DFT results

With DFT-r2SCAN, we obtain for the (001) surface of AgHg2AlTe4 (space group I-42m) (remark: on (001), nearest to Hg and Te) a kinetic barrier to dissociative adsorption of H2 gas with the r2SCAN meta-GGA of 1.56 eV, a r2SCAN dissociative adsorption energy of H2 (adjacent fragments) of 0.92 eV and a r2SCAN TS energy for H2 dissociation relative to the gas-phase molecule and clean surface of 1.56 eV.
With DFT-r2SCAN, we obtain for the (111) surface of TiSc3O6 (space group Ia-3) (remark: on (111), with the saddle 0.02 eV below the gas) a kinetic barrier to dissociative adsorption of H2 gas with the r2SCAN meta-GGA of 0 eV.
With DFT-r2SCAN, we obtain for the (20-1) surface of In2CoLa6 (space group C2/m) (remark: on (20−1), with the saddle 0.17 eV below the gas) a kinetic barrier to dissociative adsorption of H2 gas with the r2SCAN meta-GGA of 0 eV.
Calculations on the (010) surface of EuPr5 (space group Cmmm) with DFT-r2SCAN (remark: on the Pr side of (010), with the saddle 0.26 eV below the gas) yield a kinetic barrier to dissociative adsorption of H2 gas with the r2SCAN meta-GGA of 0 eV.
Calculations on the (001) surface of ZnCoSc2 (space group P4/mmm) with the study of a molecule's splitting in DFT (r²SCAN, on a path from the gas that only a learned potential relaxed) (remark: on the Sc side of (001)) yield a kinetic barrier to dissociative adsorption of H2 gas with the r2SCAN meta-GGA of 0 eV.
Calculations on the (10-10) surface of Rh3Y (space group P63/mmc) with the study of a molecule's splitting in DFT (r²SCAN, on a path from the gas that only a learned potential relaxed) (remark: on (10−10)) yield a kinetic barrier to dissociative adsorption of H2 gas with the r2SCAN meta-GGA of 0 eV.
With the study of a molecule's splitting in DFT (r²SCAN, on a path from the gas that only a learned potential relaxed), we obtain for the (11-21) surface of SmMgIn (space group P-62m) (remark: on the MgIn side of (11−21)) a kinetic barrier to dissociative adsorption of H2 gas with the r2SCAN meta-GGA of 0 eV.
With DFT-r2SCAN, we obtain for the (110) surface of Al2GeTe (space group I-42d) (remark: on (110), nearest to Al and Ge) a kinetic barrier to dissociative adsorption of H2 gas with the r2SCAN meta-GGA of 0.666 eV and a r2SCAN TS energy for H2 dissociation relative to the gas-phase molecule and clean surface of 0.67 eV.
With DFT-r2SCAN, we obtain for the (001) surface of NiTiMg (space group P4/nmm) (remark: on (001), next to Mg) a kinetic barrier to dissociative adsorption of H2 gas with the r2SCAN meta-GGA of 0.652 eV and a r2SCAN TS energy for H2 dissociation relative to the gas-phase molecule and clean surface of 0.65 eV.
Calculations on the (111) surface of fcc Ca with DFT-r2SCAN (remark: on (111)) yield a kinetic barrier to dissociative adsorption of H2 gas with the r2SCAN meta-GGA of 0.094 eV, a r2SCAN TS energy for H2 dissociation relative to the gas-phase molecule and clean surface of 0.09 eV and a r2SCAN dissociative adsorption energy of H2 (adjacent fragments) of -1.71 eV.
With DFT-r2SCAN, we obtain for the (110) surface of Zn4Ir2Pr (space group P42/mnm) (remark: on (110), nearest to Ir) a kinetic barrier to dissociative adsorption of H2 gas with the r2SCAN meta-GGA of 0.074 eV.
With DFT-r2SCAN, we obtain for the (11-20) surface of AlZnSbTe (space group R3m) (remark: on (11−20), nearest to Al) a kinetic barrier to dissociative adsorption of H2 gas with the r2SCAN meta-GGA of 0.977 eV and a r2SCAN TS energy for H2 dissociation relative to the gas-phase molecule and clean surface of 0.98 eV.
Calculations on the (010) surface of GaAgTeSe (space group Cc) with DFT-r2SCAN (remark: on (010), nearest to Ga and Se) yield a kinetic barrier to dissociative adsorption of H2 gas with the r2SCAN meta-GGA of 1.119 eV and a r2SCAN TS energy for H2 dissociation relative to the gas-phase molecule and clean surface of 1.12 eV.
Calculations on the (001) surface of Ti5N4 (space group I4/m) with DFT-r2SCAN (remark: on (001), next to Ti) yield a kinetic barrier to dissociative adsorption of H2 gas with the r2SCAN meta-GGA of 0.19 eV, a DFT-r2SCAN reaction barrier for H2 dissociation from the adsorbed molecular precursor of 0.35 eV, a r2SCAN TS energy for H2 dissociation relative to the gas-phase molecule and clean surface of 0.19 eV and a r2SCAN dissociative adsorption energy of H2 (adjacent fragments) of -0.75 eV.
With DFT-r2SCAN, we obtain for the (01-12) surface of palmierite-type V2Pb3O8 (remark: on (01−12), next to O and Pb) a kinetic barrier to dissociative adsorption of H2 gas with the r2SCAN meta-GGA of 0.646 eV, a r2SCAN dissociative adsorption energy of H2 (adjacent fragments) of 0.46 eV and a r2SCAN TS energy for H2 dissociation relative to the gas-phase molecule and clean surface of 0.65 eV.
Calculations on the (110) surface of zinc blende BeSe with DFT-r2SCAN (remark: on (110), nearest to Be and Se) yield a kinetic barrier to dissociative adsorption of H2 gas with the r2SCAN meta-GGA of 1.133 eV, a r2SCAN dissociative adsorption energy of H2 (adjacent fragments) of 1.07 eV and a r2SCAN TS energy for H2 dissociation relative to the gas-phase molecule and clean surface of 1.13 eV.
Calculations on the (001) surface of GeTeCl2 (space group Pnna) with DFT-r2SCAN (remark: on (001), nearest to Cl and Ge) yield a kinetic barrier to dissociative adsorption of H2 gas with the r2SCAN meta-GGA of 2.078 eV and a r2SCAN TS energy for H2 dissociation relative to the gas-phase molecule and clean surface of 2.08 eV.
Calculations on the (110) surface of chalcopyrite CdSiAs2 with DFT-r2SCAN (remark: on (110), next to As and Cd) yield a kinetic barrier to dissociative adsorption of H2 gas with the r2SCAN meta-GGA of 0.854 eV, a r2SCAN dissociative adsorption energy of H2 (adjacent fragments) of 0.70 eV and a r2SCAN TS energy for H2 dissociation relative to the gas-phase molecule and clean surface of 0.85 eV.
With DFT-r2SCAN, we obtain for the (100) surface of PdCo2Se4 (space group Fd-3m) (remark: on the CoSe2 side of (100), next to Co and Se) a kinetic barrier to dissociative adsorption of H2 gas with the r2SCAN meta-GGA of 0.747 eV, a DFT-r2SCAN reaction barrier for H2 dissociation from the adsorbed molecular precursor of 1.04 eV, a r2SCAN TS energy for H2 dissociation relative to the gas-phase molecule and clean surface of 0.75 eV and a r2SCAN dissociative adsorption energy of H2 (adjacent fragments) of 0.35 eV.
With DFT-r2SCAN, we obtain for the (111) surface of Co21Mn2B6 (space group Fm-3m) (remark: on the Co side of (111), next to Co) a kinetic barrier to dissociative adsorption of H2 gas with the r2SCAN meta-GGA of 0.03 eV.
With the study of a molecule's splitting in DFT (r²SCAN, on a path from the gas that only a learned potential relaxed), we obtain for the (100) surface of Ti2ScN (space group Cmmm) (remark: on (100)) a kinetic barrier to dissociative adsorption of H2 gas with the r2SCAN meta-GGA of 0 eV.
Calculations on the (010) surface of Co5Sc2B4 (space group Fmmm) with the study of a molecule's splitting in DFT (r²SCAN, on a path from the gas that only a learned potential relaxed) (remark: on (010)) yield a kinetic barrier to dissociative adsorption of H2 gas with the r2SCAN meta-GGA of 0 eV.
Calculations on the (100) surface of GaY3N (space group Pm-3m) with DFT-r2SCAN (remark: on the Y2N side of (100), with the saddle 0.07 eV below the gas) yield a kinetic barrier to dissociative adsorption of H2 gas with the r2SCAN meta-GGA of 0 eV.
Calculations on the (401) surface of Co5Fe2 (space group C2/m) with DFT-r2SCAN (remark: on (401)) yield a kinetic barrier to dissociative adsorption of H2 gas with the r2SCAN meta-GGA of 0 eV.
With DFT-r2SCAN, we obtain for the (011) surface of Ag2K2GeS4 (space group Fddd) (remark: on (011), next to Ag and S) a kinetic barrier to dissociative adsorption of H2 gas with the r2SCAN meta-GGA of 1.371 eV, a r2SCAN dissociative adsorption energy of H2 (adjacent fragments) of 1.24 eV and a r2SCAN TS energy for H2 dissociation relative to the gas-phase molecule and clean surface of 1.37 eV.
Calculations on the (101) surface of C2O2N2Br2 (space group P21/c) with DFT-r2SCAN (remark: on (101), nearest to C and O) yield a kinetic barrier to dissociative adsorption of H2 gas with the r2SCAN meta-GGA of 1.064 eV and a r2SCAN TS energy for H2 dissociation relative to the gas-phase molecule and clean surface of 1.06 eV.
With DFT-r2SCAN, we obtain for the (102) surface of ErAgSb2 (space group P4/nmm) (remark: on (102), nearest to Er and Sb) a kinetic barrier to dissociative adsorption of H2 gas with the r2SCAN meta-GGA of 0.54 eV, a DFT-r2SCAN reaction barrier for H2 dissociation from the adsorbed molecular precursor of 0.73 eV, a r2SCAN TS energy for H2 dissociation relative to the gas-phase molecule and clean surface of 0.54 eV and a r2SCAN dissociative adsorption energy of H2 (adjacent fragments) of 0.31 eV.
Calculations on the (100) surface of TiSb (space group Fm-3m) with DFT-r2SCAN (remark: on (100), next to Ti) yield a kinetic barrier to dissociative adsorption of H2 gas with the r2SCAN meta-GGA of 0.72 eV, a DFT-r2SCAN reaction barrier for H2 dissociation from the adsorbed molecular precursor of 0.98 eV, a r2SCAN TS energy for H2 dissociation relative to the gas-phase molecule and clean surface of 0.72 eV and a r2SCAN dissociative adsorption energy of H2 (adjacent fragments) of 0.56 eV.
With DFT-r2SCAN, we obtain for the (10-1) surface of Hf3K2Se6 (space group C2/m) (remark: on (10−1), next to Hf) a kinetic barrier to dissociative adsorption of H2 gas with the r2SCAN meta-GGA of 0.98 eV, a DFT-r2SCAN reaction barrier for H2 dissociation from the adsorbed molecular precursor of 1.07 eV, a r2SCAN TS energy for H2 dissociation relative to the gas-phase molecule and clean surface of 0.98 eV and a r2SCAN dissociative adsorption energy of H2 (adjacent fragments) of 0.37 eV.
With DFT-r2SCAN, we obtain for the (001) surface of HgMn2Ti3 (space group P4/mmm) (remark: on the Ti side of (001), nearest to Ti) a kinetic barrier to dissociative adsorption of H2 gas with the r2SCAN meta-GGA of 0 eV.
With DFT-r2SCAN, we obtain for the (104) surface of Ni4Zn3Si (space group P4/mmm) (remark: on (104), with the saddle 0.33 eV below the gas) a kinetic barrier to dissociative adsorption of H2 gas with the r2SCAN meta-GGA of 0 eV.
With the study of a molecule's splitting in DFT (r²SCAN, on a path from the gas that only a learned potential relaxed), we obtain for the (110) surface of KSbO3-type Ir3La3O11 (remark: on the O side of (110)) a kinetic barrier to dissociative adsorption of H2 gas with the r2SCAN meta-GGA of 0 eV.